First-principles data

the study of doping limits (r2SCAN, against HSE06's band edges) run on As2Mg (space group I4_122) finished: n-type doping limit (E_CBM − EF) = -0.28 eV, VBM-referenced Fermi energy at the hole-doping limit = 0.13 eV, minimum of the electron and hole doping limits = -0.28 eV
r2SCAN+rVV10, against HSE06's band edges run on ordered Sb2Se1.5S1.5 (space group Pmc2_1), Sn_Sb finished: min(ET − EV, EC − ET) for the deepest defect level = 0.60 eV, donor depth below Ec = 0.89 eV, acceptor ionisation energy (EA − EV) = 0.60 eV, classical capture barrier = 0.51 eV, acceptor-related photoluminescence band maximum ħω_max = 0.85 eV
r²SCAN run on NiS16Se16Y15 (space group P1) (remark: the magnetic order is undecided) finished: magnetic moment per atom = 0.0 μB per atom
r²SCAN run on C3HfTi2 (space group Immm) finished: K0 = 252 GPa
r2SCANh run on Hg8O16SnZn7 (space group C2/m) finished: mass density = 9.26 g/cc, energy relative to competing phases = 102 meV/atom
r²SCAN run on Ba3O9Ru2Y (space group P6_3/mmc) finished: mass density = 6.43 g/cc, energy relative to competing phases = -2 meV/atom, E_coh = 5.75 eV per atom
r²SCAN run on Al5Co (space group I4/mcm) finished: modulus of rigidity = 57 GPa, modulus of elasticity = 145 GPa
r2SCAN+rVV10 run on Ag2Bi4Te7 (space group R-3m) finished: magnetic moment per atom = 0.0 μB per atom
LDA run on YZr2N3 (space group P-3m1) finished: magnetic moment per atom = 0.0 μB per atom
r²SCAN run on Ti8C2N (space group C2/m) finished: mass density = 4.58 g/cc, energy relative to competing phases = 93 meV/atom, E_coh = 5.94 eV per atom, DOS(EF) = 0.66 per eV per atom
r2SCAN+rVV10 run on (010) ordered GeTe0.75S0.25 surface (space group P2/c) finished: surface energy σ = 0.3 J/m^2
r2SCAN, without spin-orbit coupling, over all directions run on Cu2AlBSe4 (space group I-4) finished: electron effective mass = 0.19 m_e
r²SCAN run on AgBiOTe (space group P4/nmm) finished: formation enthalpy = -0.6 eV per atom
r²SCAN run on DyGaPd (space group Pnma) finished: formation enthalpy = -1.0 eV per atom
r²SCAN run on (01-12) RhTiZn surface (space group P-3m1) finished: surface energy σ = 1.8 J/m^2
r²SCAN run on AuInSr (space group Pnma), Va_Sr^{0} finished: change in net spin moment caused by a single vacancy = 0.00 μ_B
r²SCAN run on (001) GaNi6Ta surface (space group P4/mmm), no spin finished: surface energy σ = 2.3 J/m^2
r2SCAN+rVV10 run on Cu2InTe3 (space group Cc) finished: lowest energy change on exchanging the positions of two dissimilar atoms = 0.26 eV
r²SCAN run on Cu4Ga2Sr (space group I4/mmm) finished: magnetic moment per atom = 0.0 μB per atom
r²SCAN run on AgGa5S4Se4 (space group P-4) finished: modulus of rigidity = 24 GPa, modulus of elasticity = 62 GPa
r²SCAN run on Pr6Zn5 (space group Immm) finished: K0 = 46 GPa
r2SCAN0 run on B16O48SbSr7Zr8 (space group P1) (remark: the magnetic order is undecided) finished: magnetic moment per atom = 0.0 μB per atom
r²SCAN run on Tl24HgZn7Cl40 (space group I-4m2), (110) surface finished: surface energy σ = 0.1 J/m^2
r2SCAN+rVV10 run on Hf3V2Ge3 (space group P63/mcm) finished: mass density = 10.62 g/cc, energy relative to competing phases = 6 meV/atom, E_coh = 5.99 eV per atom, DOS(EF) = 0.38 per eV per atom